Computed values

Crystal & Space group & Case & Functional & Remark & Surface energy per unit area [J m⁻²] \\
\hline
HfFePtAl & F-43m & (110) surface, 8.7 Å film & DFT (PBEsol) & - & 1.99 \\
calcium stannate & R$\bar{3}$, #148 & (11$\bar{2}$0) surface plane, 8.3 Å thin film & BLYP & doubtful: it includes the strain energy of another functional's geometry & 0.95 \\
Ti3Fe2Pd & P4/mmm & (110) surface, 10.1 Å film & DFT (PBEsol) & - & 2.35 \\
MgIn$_2$Po$_4$ & I$\bar{4}$2m, #121 & (101) surface plane, 17.1 Å thin film & DFT-LDA & doubtful: it includes the strain energy of another functional's geometry & 0.40 \\